Simulation summary

Task: estimate the r2SCAN+rVV10 result for a gain peak (mostly the bend of OH bonded to Si) in the infrared difference spectrum (after less before, reacting groups only, field normal to the surface, 20 cm-1 line width) of the step O-H* + SiMe3Cl → O-SiMe3* + HCl on a-SiO₂ (4.1 OH/nm²) (1.5 nm² cell) (remark: such values missed their lab check in r2SCAN+rVV10; one small patch, and a learned potential made the glass; the product may have lower forms).
Answer: harmonic frequency 1161 1/cm

Task: estimate the rev-vdW-DF2 result for the band of the symmetric Si-H stretch of SiH2 bonded to Ge and Si (mixed with the Si-H stretch of SiH3 bonded to Si; one mode per cell) at the reacting site after the step Si2H6(g) → Si2H5* + H* (at neighbouring atoms of two dimers in one row (bare Si and bare Ge)) on clean Si(001)-2×1 (2.4 nm² cell) (remark: the product may have lower forms).
Answer: harmonic frequency 2119 1/cm